Calculations on Ta2VRh9 (P4/mmm) with r2SCAN yield an absorption cross section per unit volume of a small sphere in water from 400 to 700 nm of 7.2 μm²/μm³ and an absorption cross section per unit volume of a small sphere in water from 700 to 1350 nm of 2.6 μm²/μm³. Calculations on Sr2Mg3Zn2 (C2/m) with r2SCAN yield an absorption cross section per unit volume of a small sphere in water from 400 to 700 nm of 24 μm²/μm³ and an absorption cross section per unit volume of a small sphere in water from 700 to 1350 nm of 4.5 μm²/μm³. With r²SCAN+rVV10, we obtain for In3Te4 (C2/m) an absorption cross section per unit volume of a small sphere in water from 400 to 700 nm of 13 μm²/μm³ and an absorption cross section per unit volume of a small sphere in water from 700 to 1350 nm of 4.7 μm²/μm³. Calculations on VW6Cr (Cmmm) with r2SCAN yield an absorption cross section per unit volume of a small sphere in water from 400 to 700 nm of 11 μm²/μm³ and an absorption cross section per unit volume of a small sphere in water from 700 to 1350 nm of 4.1 μm²/μm³. Calculations on MnNi3Zn4 (Immm) with r2SCAN yield an absorption cross section per unit volume of a small sphere in water from 400 to 700 nm of 17 μm²/μm³ and an absorption cross section per unit volume of a small sphere in water from 700 to 1350 nm of 4.1 μm²/μm³. With r2SCAN, we obtain for SrYMg2 (P4/mmm) an absorption cross section per unit volume of a small sphere in water from 400 to 700 nm of 24 μm²/μm³ and an absorption cross section per unit volume of a small sphere in water from 700 to 1350 nm of 8.6 μm²/μm³. With r2SCAN, we obtain for BaPd4Sn2 (I4/mcm) an absorption cross section per unit volume of a small sphere in water from 400 to 700 nm of 25 μm²/μm³ and an absorption cross section per unit volume of a small sphere in water from 700 to 1350 nm of 7.0 μm²/μm³. Calculations on ZrCuSiP (P4/nmm) with r2SCAN yield an absorption cross section per unit volume of a small sphere in water from 400 to 700 nm of 12 μm²/μm³ and an absorption cross section per unit volume of a small sphere in water from 700 to 1350 nm of 4.9 μm²/μm³. With r2SCAN, we obtain for Nb3VB7 (Cmcm) an absorption cross section per unit volume of a small sphere in water from 400 to 700 nm of 15 μm²/μm³ and an absorption cross section per unit volume of a small sphere in water from 700 to 1350 nm of 4.1 μm²/μm³. Calculations on Sr2CuAs2 (C2/m) with r²SCAN+rVV10 yield an absorption cross section per unit volume of a small sphere in water from 400 to 700 nm of 11 μm²/μm³ and an absorption cross section per unit volume of a small sphere in water from 700 to 1350 nm of 1.6 μm²/μm³. With r2SCAN, we obtain for MgZr5Ru6 (Immm) an absorption cross section per unit volume of a small sphere in water from 400 to 700 nm of 9.6 μm²/μm³ and an absorption cross section per unit volume of a small sphere in water from 700 to 1350 nm of 4.9 μm²/μm³. Calculations on Sc2MgZrRh4 (R-3m) with r2SCAN yield an absorption cross section per unit volume of a small sphere in water from 400 to 700 nm of 18 μm²/μm³ and an absorption cross section per unit volume of a small sphere in water from 700 to 1350 nm of 5.5 μm²/μm³. Calculations on YRh3Sn2 (P6/mmm) with r2SCAN yield an absorption cross section per unit volume of a small sphere in water from 400 to 700 nm of 22 μm²/μm³ and an absorption cross section per unit volume of a small sphere in water from 700 to 1350 nm of 3.6 μm²/μm³. Calculations on LuPdSn (P-62m) with r2SCAN yield an absorption cross section per unit volume of a small sphere in water from 400 to 700 nm of 15 μm²/μm³ and an absorption cross section per unit volume of a small sphere in water from 700 to 1350 nm of 3.0 μm²/μm³. Calculations on ZrTa2Te6 (C2/m) with r²SCAN+rVV10 yield an absorption cross section per unit volume of a small sphere in water from 400 to 700 nm of 17 μm²/μm³ and an absorption cross section per unit volume of a small sphere in water from 700 to 1350 nm of 8.2 μm²/μm³. Calculations on Y6ZnTe3Se2 (C2/m) with r²SCAN+rVV10 yield an absorption cross section per unit volume of a small sphere in water from 400 to 700 nm of 19 μm²/μm³ and an absorption cross section per unit volume of a small sphere in water from 700 to 1350 nm of 12 μm²/μm³. With r2SCAN, we obtain for Nb4GaB (P4/mcc) an absorption cross section per unit volume of a small sphere in water from 400 to 700 nm of 11 μm²/μm³ and an absorption cross section per unit volume of a small sphere in water from 700 to 1350 nm of 3.5 μm²/μm³. Calculations on Sr2PdZn3Ge4 (P-4m2) with r2SCAN yield an absorption cross section per unit volume of a small sphere in water from 400 to 700 nm of 18 μm²/μm³ and an absorption cross section per unit volume of a small sphere in water from 700 to 1350 nm of 6.7 μm²/μm³. Calculations on BaAg4In4 (P42/nmc) with r2SCAN yield an absorption cross section per unit volume of a small sphere in water from 400 to 700 nm of 16 μm²/μm³ and an absorption cross section per unit volume of a small sphere in water from 700 to 1350 nm of 4.2 μm²/μm³. Calculations on Y4GeTe4 (C2/m) with r²SCAN+rVV10 yield an absorption cross section per unit volume of a small sphere in water from 400 to 700 nm of 12 μm²/μm³ and an absorption cross section per unit volume of a small sphere in water from 700 to 1350 nm of 2.9 μm²/μm³. With r2SCAN, we obtain for Ti2Pd2Au3 (C2/m) an absorption cross section per unit volume of a small sphere in water from 400 to 700 nm of 11 μm²/μm³ and an absorption cross section per unit volume of a small sphere in water from 700 to 1350 nm of 3.5 μm²/μm³. With r2SCAN, we obtain for CaNiAs (I41md) an absorption cross section per unit volume of a small sphere in water from 400 to 700 nm of 32 μm²/μm³ and an absorption cross section per unit volume of a small sphere in water from 700 to 1350 nm of 7.9 μm²/μm³. With r2SCAN, we obtain for LaNi3Ga2 (P6/mmm) an absorption cross section per unit volume of a small sphere in water from 400 to 700 nm of 19 μm²/μm³ and an absorption cross section per unit volume of a small sphere in water from 700 to 1350 nm of 4.9 μm²/μm³. With r²SCAN+rVV10, we obtain for Ba2GaSb2 (C2/m) an absorption cross section per unit volume of a small sphere in water from 400 to 700 nm of 12 μm²/μm³ and an absorption cross section per unit volume of a small sphere in water from 700 to 1350 nm of 5.0 μm²/μm³.